Simulation summary

r2SCAN predicts that W in an interstitial position (W_i) in HfO2 [P42/nmc] (remark: this charge state isn't settled) has a nearest-neighbor W-O distance (charge state +6) of 1.87 Å, a nearest-neighbor W-O distance (charge state +4) of 2.09 Å and a nearest-neighbor W-O distance (charge state +2) of 2.12 Å.
ωB97M-V//ωB97X-D3(BJ) gives the gas-phase dissociation Zr(MeCp)Me⁻ → Zr(MeCp)⁻ + CH3 (remark: not checked against measurements; a ground state's spin is unsure; spin-contaminated) a ΔE of dissociation at 0 K of 2.83 eV.
ωB97M-V//ωB97X-D3(BJ) gives the gas-phase dissociation HfCl3(StBu)⁺ → HfCl3⁺ + StBu (remark: not checked against measurements) a ΔE of dissociation at 0 K of 2.81 eV.
CCSD(T)//PBE0-D3(BJ) gives the gas-phase reaction TaCl3(OH)2 → TaCl3(OH) + OH (remark: not checked against measurements) a bond-breaking enthalpy at 298 K of 439.9 kJ mol⁻¹.
harmonic transition-state theory on optB88-vdW//rev-vdW-DF2 predicts that the reaction Si2* → 2 Si* on Al/Ir-terminated IrAl(110) (remark: the same calculation in rev-vdW-DF2 missed its lab check on barriers; the saddle is mainly another motion than the bond's breaking) has a lg(k_fwd/s⁻¹) at 200 °C of 12.1, a lg(k_fwd/s⁻¹) at 300 °C of 12.2, a lg(k_fwd/s⁻¹) at 400 °C of 12.3 and a log10 of the reverse rate coefficient in s⁻¹ per surface site at 300 °C, for unit coverages of the reacting species of 5.7.
r2SCAN-D4//ωB97X-D3(BJ) predicts that the gas-phase dissociative ionization e⁻ + RhI4 → RhI3⁺ (rearranged) + I + 2 e⁻ (remark: not checked against measurements; a ground state's spin is unsure) has a thermodynamic threshold (T = 0 K) of 10.65 eV.
RPBE on rescaled rev-vdW-DF2 geometries gives Ir in place of one Cu atom 1.0 Å below the Al-terminated θ-CuAl2(001) surface (remark: the same calculation in rev-vdW-DF2 missed its lab check on pure metals) an energy to replace one copper atom with iridium using the elemental solids as reservoirs of -1.93 eV and a segregation energy E_seg with respect to the same type of site at a depth of 3.5 Å (negative if this site is favoured) of -0.15 eV.
HSE06-D3(BJ)//r2SCAN+rVV10 predicts that the reaction O-H* + SiMe3(NMe2) → O-SiMe3* + HNMe2 (SiMe3(NMe2) = (dimethylamino)trimethylsilane) on amorphous InGaZnO4 with 6.9 OH per nm² (1.16 nm² cell) (remark: not checked against measurements; one patch of a glass that a learned potential made; the slab has a lower form) has a ΔE, separated reactants → adsorbed products of -1.57 eV, a ΔE, separated reactants → separated products of -0.99 eV and a byproduct desorption energy, E_des of 0.58 eV.
HSE06 gives a Sn substitutional on Se (SnSe) in gamma-InSe (substitutional site 3a, coordination number 3 with In ligands, mean bond length at the site 2.65 Å) (remark: a further charge may be stable) a highest stable charge q of 0.00 e.
r2SCAN-D4//ωB97X-D3(BJ) gives the gas-phase dissociative electron attachment e⁻ + SnH2Et2 → SnHEt2⁻ + H (remark: not checked against measurements) a thermodynamic threshold (T = 0 K) of 1.48 eV.
LC-ωPBE-D3(BJ)/SMD//B3LYP-D4 predicts that the aqueous oxidation of the Ge-Ge bond of GeH2(GeH3)-GeH3 (a cluster model of germanium) by H2O2 with NH3 (3 further explicit waters, etchant at 1 mol/L, its parts already together, one-step oxidation) (remark: this method missed its lab check) has a Gibbs free energy of the reactant complex relative to the separated reactants at 25 °C of 22.0 kJ mol⁻¹, a Gibbs energy of the transition state relative to the separated reactants (2 Ge-O bonds form, Ge-Ge breaks and O-O breaks, 25 °C) of 172.6 kJ/mol and a relative Gibbs energy of the post-reaction complex (25 °C, separated reactants as zero) of -318.6 kJ mol⁻¹.
rev-vdW-DF2 predicts that Ru(10-11) with adsorbed CH3CH2CH3 (remark: this method missed its lab check on binding energies) has a free energy of adsorption with harmonic vibrational contributions at 200 °C and 10 Pa of 0.61 eV, a free energy of adsorption with harmonic vibrational contributions at 300 °C and 10 Pa of 0.83 eV and a free energy of adsorption with harmonic vibrational contributions at 400 °C and 10 Pa of 1.05 eV.
rev-vdW-DF2 gives the surface reaction Ir(CH2CHCH2)(CO)3* → Ir(CH2CHCH)(CO)3* + H* on the Si-terminated IrSi(011) surface (axes b < a < c) (remark: this method missed its lab check) an energy barrier for the surface reaction from the adsorbed initial state of 1.72 eV and a TS energy vs. gas-phase reactant of -1.22 eV.
B2GP-PLYP-D3(BJ)//ωB97X-D3(BJ) gives the ionizing collision of an electron with a free CH2SiH3 molecule producing SiH3CH + H⁺ + 2e (parent molecule: silylmethyl radical) (remark: not checked against measurements) a thermodynamic threshold (T = 0 K) of 17.94 eV.
HSE06-D3//r2SCAN+rVV10 gives AlCl3 adsorbed on the clean p(2×2) Si0.5Ge0.5(100) surface with buckled dimers (coverage 0.82 × 10¹⁴ cm⁻², molecular state) (remark: the same calculation in r2SCAN+rVV10 missed its lab check; one random arrangement of the alloy; counts from the monomer, though the vapour can be largely dimers) an adsorption energy (negative if bound) of -2.22 eV.
LAK on r2SCAN geometries gives a Ga atom (bonded to 4 O; 3.89 Å from the defect) at interstitial H (charge -1; as H on metal; nearest metals Zn at 1.6 Å, Zn at 1.7 Å, Ga at 2.3 Å, Zn at 2.9 Å and Zn at 3.0 Å) in amorphous multicomponent oxide with In, Ga and Zn cations in a mole ratio of 1:3:6 (remark: such values missed their lab check; a learned potential made the glass; usually not the lowest form at this charge; the sign means little, as η is near 1) a ⁷¹Ga quadrupolar coupling constant C_Q of -22.1 MHz.
B2GP-PLYP-D3(BJ)//ωB97X-D3(BJ) gives the electron-induced dipolar dissociation of gaseous GeCl(NH2)3 into GeCl(NH2)2⁺ and NH2⁻ (remark: not checked against measurements) a thermodynamic threshold (T = 0 K) of 9.83 eV.
transition-state theory on r2SCAN+rVV10 predicts that the reaction Si2H6(g) → SiH3* + SiH3* (dissociative adsorption) at the two atoms of one dimer (bare Si and bare Si) on otherwise H-covered Si(001)-2×1 (2.36 nm² cell) (remark: this method missed its lab check on barriers) has a log10 of the rate in s⁻¹ per unoccupied site for gas-phase reactant at 1 Torr crossing the barrier at 400 °C of 1.6, a log10 of the rate in s⁻¹ per unoccupied site for gas-phase reactant at 1 Torr crossing the barrier at 600 °C of 1.8, a log10 of the rate in s⁻¹ per unoccupied site for gas-phase reactant at 1 Torr crossing the barrier at 800 °C of 2.0, a log10 of the rate in s⁻¹ per unoccupied site for gas-phase reactant at 1 Torr crossing the barrier at 1000 °C of 2.1, a log10 k_ads→TS (k in s⁻¹) at 400 °C of 9.4 and a log10 k_ads→TS (k in s⁻¹) at 600 °C of 10.2.
RPBE//rev-vdW-DF2 predicts that SiH3SiH2SiH2/NbSi2(10-12) (Si-terminated) (remark: the same calculation in rev-vdW-DF2 missed its lab check; some starts fell apart, so it may be short-lived) has a formation energy relative to SiH4(g) and H2(g) of -0.43 eV.
r2SCAN ΔSCF on r2SCAN+rVV10 geometries gives a surface Al atom (bonded to 3 O, and to C of the adsorbate; 0.6 Å above the adsorbate-free surface's top heavy atom; one of 2 alike) beside reacted AlMe3 (split into CH3Al (on O) and 2 × CH3 (on Al)) on bare α-Al2O3(0001) (coverage 0.73 per nm²) (remark: its lab check passed, but had no case like this; other products may be lower) an Al 2p3/2 CLS relative to the substrate component of -1.13 eV, an Al 2p3/2 initial-state shift vs. the substrate line of -1.41 eV and an Al 2p3/2 XPS shift due to final-state effects, measured from the substrate's own peak of 0.28 eV.
HSE06 gives monoclinic (P21/c) Hf0.5Zr0.5O2 with Al on 6.25% and Y on 6.25% of cation sites and compensating vacancies on 3.12% of O sites (cell and ions relaxed to zero stress, single Hf14Zr14Al2Y2O62 SQS cell) a mean strain-clamped static permittivity, electronic plus ionic of 17.7, a lowest principal static κ at fixed strain of 15.7, a middle eigenvalue of the static dielectric tensor at fixed strain of 18.2 and a maximum principal static dielectric constant, strain-clamped of 19.3.
ωB97M(2)//PBE0-D3(BJ) gives the gas-phase reaction YCp3(NH3) → YCp3 + NH3 (remark: not checked against measurements) a bond-breaking enthalpy at 298 K of 77.1 kJ mol⁻¹.
scalar-relativistic r2SCAN gives a neutral Ne atom interacting with a neutral Rb atom in vacuum (pair potential normalized to the Coulomb repulsion of the bare nuclei, lowest electronic state obtained) (remark: not checked against measurements) an interatomic screening function at 3 Å separation of 2.9e-05.
CCSD(T)//ωB97X-D3(BJ) gives electron-impact ion-pair formation from gas-phase SiClBr3 giving SiClBr2⁺ and Br⁻ (remark: not checked against measurements) a thermodynamic threshold (T = 0 K) of 8.19 eV.
RPBE + harmonic transition-state theory on rescaled r2SCAN geometries and vibrations gives migration of the O interstitial in Al2Au [Fm-3m] (exposed to H2O and H2 at 1 bar each, extrapolated from infinite dilution, ignoring compound formation) (remark: not checked against measurements) a log10 permeability in atoms/(m·s) at 100 °C of 7.2, a log10 permeability in atoms/(m·s) at 400 °C of 13.2 and a log10 permeability in atoms/(m·s) at 800 °C of 16.1.
r2SCAN+rVV10 predicts that the reaction O-TaCl4* + Si2H6 → O-TaHCl3* + SiH2(SiH3)Cl (ligand swap with a co-reactant; following O-H* + TaCl5 → O-TaCl4* + HCl; the grafted Ta is bonded to one O and one OH of the surface) on low-cristobalite SiO2(101) with 4.9 single silanol groups per square nanometre (1.63 nm² surface cell) has a length of the newly formed Ta-H bond in the product of 1.73 Å.
transition-state theory on rev-vdW-DF2//r2SCAN+rVV10 predicts that the reaction MoCl5 → MoCl4* + Cl* at a full inhibitor layer of pivalic acid (bound by tBuCOOH → C5H9O* + O* + ½ H2; 2.6 per nm²) on bare Mo(110) (1.54 nm² cell, gas at 10 Pa) (remark: not checked against measurements; from a constrained structure, not a true saddle; other bonds change too; the adsorbed precursor is ionized, so this holds only at about one per cell; the inhibitors move aside, over an unknown barrier; the product can fall back, so it assumes a further step that takes 1 s; the top may be a constrained point on the way into the layer; with estimated vibrations) has a log10 of the net rate per site in s⁻¹ at 250 °C, ignoring competing reactions of 0.2, a log10 of the net rate per site in s⁻¹ at 400 °C, ignoring competing reactions of -3.0 and a log10 of the net rate per site in s⁻¹ at 550 °C, ignoring competing reactions of -5.0.
RPBE ΔSCF on r2SCAN+rVV10 geometries gives a surface W atom (bonded to 2 H and 10 W, and to 2 B of the adsorbate; 0.1 Å above the adsorbate-free surface's top heavy atom) beside reacted B2H6 (split into BH3 (on W), BH2 (on W) and H (on W)) on adsorbate-free W(110) (coverage = 0.88/nm2) (remark: its lab check passed, but had no case like this; other products may be lower) an EB(W 4f7/2) (EF = 0, calibrated to one experimental line) of 31.42 eV and a W 4f7/2 CLS relative to the substrate component of 0.03 eV.
BEEF-vdW on rev-vdW-DF2 geometries gives an ordered monolayer of the carboxylic acid C5H10O2 (R-COOH → RCOO* + ½ H2, R = butyl) on bare Cu(111) substrate (remark: not checked against measurements; a small difference, which magnifies errors) a ΔE_rxn per additional molecule for a coverage change from 3.64 to 4.55 nm⁻² (exothermic if negative) of -0.8 eV and a ΔE_rxn per additional molecule for a coverage change from 4.55 to 5.21 nm⁻² (exothermic if negative) of 0.3 eV.
a mean-field microkinetic model on RPBE//rev-vdW-DF2 (worse than guessing on published processes) gives thermal ALD of RuAl on Al-terminated RuAl(100) from Ru(C6H6)(chd), then Al(CH3)3, then H2 (doses: 10 Pa for 2 s then 100 Pa for 10 s then 100 Pa for 10 s, with 5 s purges, chd: 1,3-cyclohexadiene) (remark: this model missed its lab check; growth from the precursor alone may be false; the model has no sink for the precursor's carbon, so any that stays limits growth; no growth of RuAl, with solid C favoured; that may be false, as this functional puts deposition too far uphill; not yet steady) a net Al GPC at 200 °C of 0.00 atoms/nm² and a net Ru GPC at 200 °C of 0.00 atoms/nm².
B2GP-PLYP-D3(BJ)//ωB97X-D3(BJ) predicts that gaseous Mg(OH)2 (name: dihydroxomagnesium) (remark: not checked against measurements) has a vertical ionization energy of 10.68 eV, an adiabatic IE of 10.47 eV, an adiabatic electron affinity of 0.29 eV and a negative-ion vertical detachment energy of 0.83 eV.
LAK on r2SCAN geometries gives a Zn atom (bonded to 5 O at 1.94 to 2.15 Å) in amorphous In-Ga-Zn oxide (In:Ga:Zn = 2:3:1) (defect-free, quenched sample 1) (remark: such values missed their lab check; a learned potential made the glass) a zinc-67 quadrupolar coupling C_Q of -15.1 MHz.